1. Hf₄TiS₄Se₆ (#156): HSE03+SOC calculated max. energy gap near E_F 0.230 eV, calculated ε(lowest unoccupied) − ε(highest occupied) 0.230 eV
2. beta-K2SO4-type dibarium silicate, Na_{Ba} center (20-fold site), sublattice concentration 1/8: GGA-PBEsol net magnetic moment of the simulation cell (spin only) 0.963 Bohr magnetons, highest spin magnetic moment among all atomic sites 0.158 Bohr magnetons
3. In₂HfSiO₇(010) (#8), film thickness 4.4 Å: HSE ionization energy 7.20 eV
4. ScBiSe (#129): PET-OMAD-S (machine-learned potential) compression modulus 56 GPa